{"formula": "Sn2HfSiO8", "sg": "Cmm2", "xc": "HSEsol", "computed Eg [eV]": 3.7}
{"formula": "C40 CrSi2", "xc": "GW (G0W0 from PBE)", "computed Eg [eV]": 0.5, "lab value": "band gap = 0.35 eV (C40, single crystal)"}
{"formula": "Bi2InN3 (bismuth indium nitride)", "sg": "P-3m1, no. 164", "xc": "HSEsol", "computed Eg [eV]": 0.0}
{"formula": "Mo2Te3S", "case": "ultrathin sheet, +1.2% equibiaxial in-plane strain", "xc": "PBEsol", "computed Eg [eV]": 1.0}